crystal  space group  system  theory  remark  electron effective mass [m_e]
CuAu-ordered InAlAs2  P-4m2, tetragonal  (001)-plane biaxial strain: +1.2%  DFT-PBE  -  0.05
tetragonal MgNaKF4  I4mm, tetragonal  (001)-plane biaxial strain: -1.2%  PBE+rVV10L  -  0.57
trigonal Ag3HBr2  P-3m1, trigonal  -  DFT-PBE  -  0.26
trigonal Ga2In2S3Se  P3m1, trigonal  -  revPBE+D3(BJ)  -  0.16
GeSiC2  P-4m2  -1.5% biaxial strain in the (001) plane  DFT (LDA)  -  0.31
monoclinic Zn2Ge2AsP3  C2, monoclinic  -  PBE+D3  doubtful  0.23
rhombohedral Ge2O3H2  R-3, rhombohedral  -  rev-vdW-DF2  -  1.05
monoclinic Sc2YLaO6  Cm, monoclinic  (001)-plane biaxial strain: -1%  DFT (LDA)  -  1.30
CaBiO3  P21/c  -  DFT-PBEsol  -  0.60
monoclinic VTa3O10  Pm, monoclinic  -  DFT (r2SCAN)  -  2.55
monoclinic Ge4SSe3  Pm, monoclinic  (001) in-plane biaxial strain of +3.6%, no out-of-plane cell relaxation  rSCAN  -  0.28
cubic BiTlLi2Cl6  Fm-3m, cubic  -  DFT-PBEsol  -  1.06